{"compound": "conversion of surface-bound Al(CH3)2 and RuCl4 into surface-bound Al(CH3)2Cl and RuCl3 on Ru(0001)", "method": "harmonic transition-state theory on rev-vdW-DF2", "remark": "this method missed its lab check on barriers; only an estimate, as no saddle converged", "log10 of the forward reaction rate per site in s⁻¹ at unit coverages and 200 °C": 7.4, "log10 of the forward reaction rate per site in s⁻¹ at unit coverages and 300 °C": 8.3, "log10 of the forward reaction rate per site in s⁻¹ at unit coverages and 400 °C": 8.9, "base-10 logarithm of the per-site reverse rate constant in s⁻¹ at 300 °C and unit coverages": 11.6}